{"compound": "Hf3N4", "space_group": "Cmcm", "system": "(001) surface", "method": "DFT-r2SCAN", "surface energy σ [J/m^2]": 1.53}
{"compound": "MoTc2Ge", "space_group": "P42/mmc", "system": "(001) surface", "method": "DFT-r2SCAN", "surface energy σ [J/m^2]": 1.78}
{"compound": "Fe₂CoP₆(20-3) surface", "space_group": "P-1", "system": "no spin", "method": "DFT-r2SCAN", "surface energy σ [J/m^2]": 1.46}
{"compound": "Li2SrCaCu2Si2S8", "space_group": "P1", "system": "(110) surface", "method": "DFT-r2SCAN", "surface energy σ [J/m^2]": 0.41}